- unsupported 6-cation-layer Hf$_{0.5}$Zr$_{0.5}$O$_2$ (001) slab cleaved from the tetragonal P42/nmc phase, indexed with a = 3.6 Å, b = 3.6 Å, c = 5.2 Å, alternating Hf/Zr layers, coverage of 2 NH$_3$ per 26 Å² surface cell on each side: one-shot HSE06 on r2SCAN+rVV10 orbitals and geometries (remark: not checked against measurements) energy of the crystal that it was cut from relative to the bulk monoclinic (P21/c) phase 125.5 meV per cation
- unsupported 4-cation-layer HfO$_2$ (001) slab cleaved from the tetragonal P42/nmc phase, Miller indices based on a 3.6 × 3.6 × 5.2 Å unit cell, relaxed in-plane lattice constants, areas taken before relaxation, unpassivated: PBEsol on r2SCAN+rVV10 geometries (remark: not checked against measurements) energy of the crystal that it was cut from relative to the bulk monoclinic (P21/c) phase 134.8 meV per cation
- Pbcn ZrO$_2$ (011) slab in vacuum (8 cation layers), orientation given in the axes of a 5.0 × 5.6 × 5.2 Å cell, both faces clean: LDA on r2SCAN+rVV10 geometries (remark: not checked against measurements) energy of the crystal that it was cut from relative to the bulk monoclinic (P21/c) phase 198.1 meV per cation